First-principles data

At the rev-vdW-DF2//r²SCAN+rVV10 level, the reaction F(g) → F(surface) on F-covered Cu(100) at a coverage of 1.0 F atoms/nm², starting from the clean surface (1.01 nm² cell) (remark: r2SCAN+rVV10 missed its lab check) shows a mean ΔE_rxn from zero up to this coverage of -4.15 eV.
According to r²SCAN+rVV10, the reaction 1/2 F2(g) → F(surface) on F adsorbed on clean Si(100)-p(2×2) with tilted dimers, 13.5 atoms/nm² (1.18 nm² cell) (remark: this method missed its lab check on metals; a rebuilt layer, which a real surface needn't reach) has a mean ΔE_rxn from zero up to this coverage of -4.55 eV and an average reaction energy from 10.2 per nm² to this coverage of -4.17 eV.